Within r2SCAN+rVV10 with HSE06 band edges, an In atom occupying a B lattice site in h-boron nitride (remark: a charge may not be stable; the host's gap may be too narrow) is found to have a (0/−1) charge transition level above the VBM of 3.96 eV, a (0/−1) charge transition level below the CBM of 1.55 eV, a (−1/−2) charge transition level above the VBM of 3.99 eV and a (−1/−2) charge transition level below the CBM of 1.53 eV.
Mo_W + H adatom pair in a suspended 2H-WSe2 monolayer was studied in r2SCAN+rVV10 (remark: the same atoms are lower as another defect; such values missed their lab check), where its (+1/0) charge transition level above the VBM equals 0.59 eV, its (+1/0) charge transition level below the CBM equals 1.11 eV, its absolute (+1/0) transition level (vacuum level = 0) equals -4.76 eV, its (0/−1) charge transition level above the VBM equals 1.50 eV, its (0/−1) charge transition level below the CBM equals 0.20 eV and its absolute (0/-1) transition level (vacuum level = 0) equals -3.84 eV.
Within r2SCAN+rVV10 + spin-orbit coupling, Si adatom on a freestanding 2H-MoTe2 monolayer (remark: the same atoms are lower as another defect; such values missed their lab check) is found to have a (0/−1) charge transition level above the VBM of 1.23 eV, a (0/−1) charge transition level below the CBM of -0.19 eV, an absolute (0/-1) transition level (vacuum level = 0) of -3.71 eV, a (−1/−2) charge transition level above the VBM of 1.62 eV, a (−1/−2) charge transition level below the CBM of -0.58 eV and an absolute (-1/-2) transition level (vacuum level = 0) of -3.33 eV.
A Ce atom occupying a Zr lattice site in zirconium oxide (ZrO2) in P42/nmc, #137 was studied in r2SCAN with HSE06 band edges (remark: less sure for a partly filled d or f shell; the host's gap may be too narrow; not checked against measurements), where its (0/−1) charge transition level above the VBM equals 3.99 eV and its (0/−1) charge transition level below the CBM equals 1.72 eV.